The reaction Si2H6(g) → Si2H5* + H* (dissociative adsorption; Si2H5 goes to the Ge rest atom and H to the Ge adatom) at an adatom and the nearest rest atom (bare Ge and bare Ge) on adatom-reconstructed clean Ge(111)-2×2 (1.66 nm² cell) was studied in r²SCAN+rVV10, where its Si-Ge bond length of the newly formed bond in the product equals 2.39 Å and its H-Ge bond length of the newly formed bond in the product equals 1.55 Å.

Within B2GP-PLYP-D3(BJ)//ωB97X-D3(BJ), gaseous PH2(SiH3) (name: (silyl)phosphine) (remark: not checked against measurements; the ion is at best metastable) is found to have an electron affinity (adiabatic) of -0.68 eV and a vertical electron detachment energy of the anion of 0.58 eV.

CH3C(CH3)NC* → CH3C(CH2)NC* + H* on Ni/Si-terminated NiSi(111) was studied in r²SCAN+rVV10//rev-vdW-DF2 (remark: the same calculation in rev-vdW-DF2 missed its lab check), where its barrier height from the adsorbed reactant to the transition state equals 1.54 eV.

A Zn atom (bonded to 4 O; 3.94 Å from the defect) at an O vacancy holding one H (charge +1; as H on metal; the missing O was bonded to 3 In; nearest metals In at 2.1 Å, In at 2.2 Å, In at 2.9 Å, In at 3.5 Å and Zn at 3.6 Å) in non-crystalline In-Zn oxide of metal composition In:Zn = 1:5 was studied in LAK on r²SCAN geometries (remark: such values missed their lab check; a learned potential made the glass), where its ⁶⁷Zn NMR quadrupolar coupling parameter C_Q equals -16.9 MHz.